DFT results

Al3B5N8 (Cm), -2% uniaxial strain along [100] by HSE06@PBE -> theoretical band-gap energy 4.53 eV
arsenic triselenide, atomically thin sheet, uniaxial strain of -0.8% parallel to the shortest primitive vector by DFT-LDA -> E_vac − E_VBM 5.38 eV
Sn3Se5S, atomically thin sheet by DFT (PBE) (remark: doubtful) -> EA 5.21 eV
tantalum arsenide (P6_3mc) by DFT (PBEsol) -> theoretical density 11.77 g cm⁻³, average nearest-neighbor distance ⟨d_NN⟩ 2.596 angstrom, lattice constant a 2.994 angstrom, lattice parameter c 9.295 angstrom, average nearest-neighbor distance at the 4-coordinate As site 2.661 angstrom
β-yttrium disilicate (C2/m), +1.5% [010] uniaxial strain, lateral dimensions fixed by DFT (PBE) -> E_strained − E_unstrained 1.820 meV atom⁻¹, uniaxial stress σ (positive in tension) 2.888 GPa
ordered CdSe0.25Te0.75 (Pmm2), (100) biaxial strain, ε_∥ = -4.5%, ε_⊥ = 0 by DFT (r2SCAN) (remark: doubtful) -> E_strained − E_unstrained 47.75 meV atom⁻¹
Na5FeF8 (R-3m) by PBE+U -> formation energy per atom -2.90 eV per atom
hexagonal lanthanum oxide (P-3m1) by DFT (PBE) -> lowest optical phonon frequency at Γ (imaginary shown as negative) 97.66 1/cm, mean high-frequency relative permittivity 4.754, direction-averaged n(0) 2.180, optical anisotropy Δn (n_e − n_o) -0.028; vs measured: electronic permittivity = 4 (from refractive index squared), refractive index = 1.89 (at 2000 nm)
K2SrH2Br2 (P4/mmm), pressurized to 4 GPa by PBE+D3(BJ) -> atomic volume 25.7 Å³/atom
scandium oxide (R3m), +2.4% [11-20] uniaxial strain by DFT (PBEsol) (remark: doubtful) -> electron effective mass m* 0.88 m_e
Ge2Sc2Se2Te3 (Cm) by PET-OMat-S (machine-learned potential) -> atomic volume 27.4 Å³/atom
InGa7PAs7 (Cm) by DFT (r2SCAN) -> theoretical minimum direct band gap 0.721 eV
SnSSe, atomically thin sheet by DFT (r2SCAN) (remark: doubtful) -> E_vac − E_VBM 6.40 eV
KTiSSe (Pmm2) by PET-OMat-S (machine-learned potential) -> lowest optical phonon frequency at Γ (imaginary shown as negative) 55.74 1/cm
ordered W0.6Mo0.4N (Amm2), under biaxial strain of +1.6% in the (100) plane by DFT (PBEsol) (remark: doubtful) -> E_strained − E_unstrained 10.25 meV atom⁻¹
Ag6SiMoO8 (R3), (10-10) biaxial strain, ε_∥ = +2.25%, ε_⊥ = 0 by DFT (PBE) -> electron effective mass m* 0.57 m_e
Y2Ga3N5 (R-3m) by DFT (PBEsol) -> formation energy per atom -0.74 eV per atom
VAlS3 (R32) by DFT (PBE) -> net magnetic moment μ 0.40 μ_B/atom
TiGe2TaO6 (Fm-3m), pressurized to 8 GPa by DFT (PBE) -> DOS near E_F (about ±0.2 eV) 0.418 states/eV per atom
BaSrZr2O6 (P4/mmm) by DFT (PBEsol) -> atomic volume 14.4 Å³/atom
CuSnAlAs2 (Pmmm) by DFT (PBE) -> formation energy per atom 0.19 eV per atom
GeBiSbS4 (I-4m2) by PET-MAD-S 1.6 (machine-learned potential) (remark: without LO-TO splitting) -> ω_max(Γ) 238 1/cm
RbLiS (P6_3/mmc) by PET-OMAD-S+D3(BJ) (machine-learned potential) -> elastic modulus C44 22.57 GPa, Voigt-Reuss-Hill Poisson ratio ν_VRH 0.233, polycrystalline longitudinal elastic wave velocity v_l 4.328 km/s, transverse acoustic velocity v_T in polycrystalline form 2.552 km/s, Debye temperature (elastic) 296.7 K
Ga8P5As2Sb (R3m) by PET-OMAD-S (machine-learned potential) -> formation energy per atom -0.32 eV per atom
Cs2NaInCl6 (P4/mmm), at 8 GPa by PET-OMat-S (machine-learned potential) -> atomic volume 24.8 Å³/atom
NbWO4 (Cmmm) by PET-OMAD-S (machine-learned potential) -> atomic volume 11.3 Å³/atom
HfZr2N3 (P-3m1) by LAK -> formation energy per atom -1.83 eV per atom
PtNiSi2 (Pmn2_1) by DFT (PBEsol) -> largest Si–ligand distance in the first coordination shell 2.735 angstrom
Y6ScGaN8 (P2/m), under biaxial strain of +1.2% in the (001) plane by DFT (PBEsol) -> lattice constant a 5.936 angstrom, lattice parameter b 3.388 angstrom, lattice parameter c 10.95 angstrom, theoretical density 5.811 g cm⁻³, average nearest-neighbor distance ⟨d_NN⟩ 2.350 angstrom, shortest center-to-vertex distance in the N coordination polyhedron 2.262 angstrom
RhCo (P-3m1), +1% [11-20] uniaxial strain by DFT (PBE) -> net magnetic moment μ 0.00 μ_B/atom
antimony telluride, atomically thin sheet by PBE+D4 -> E_vac − E_VBM 4.90 eV
ordered Sc0.25Ga0.75N (P-6m2) by PET-OMat-S (machine-learned potential) -> atomic volume 12.0 Å³/atom